First-principles data

1. gallium zinc oxide (amorphous, 2 Ga per 1 Zn), O atom (bonded to 2 Ga and 1 Zn; 2.87 Å from the defect) at an O vacancy holding one H (charge +1; as H on metal; the missing O was bonded to 2 Ga and 1 Zn; nearest metals Ga at 1.7 Å, Zn at 2.0 Å, Ga at 2.5 Å, Zn at 2.9 Å and Ga at 3.1 Å): LAK on r²SCAN geometries (remark: such values missed their lab check; a learned potential made the glass; includes a lasting rearrangement of the glass) electric quadrupole coupling constant C_Q of the O-17 nucleus 4.33 MHz
2. gallium zinc oxide (amorphous, 1 Ga per 1 Zn), O atom (bonded to 1 Ga and 2 Zn; 2.80 Å from the defect) at interstitial H (charge -1; as H on metal; nearest metals Ga at 1.6 Å, Zn at 2.2 Å, Ga at 2.5 Å, Zn at 2.9 Å and Zn at 3.0 Å): DFT-r2SCAN (remark: such values missed their lab check; a learned potential made the glass; usually not the lowest form at this charge) electric quadrupole coupling constant C_Q of the O-17 nucleus 5.23 MHz, ηQ 0.82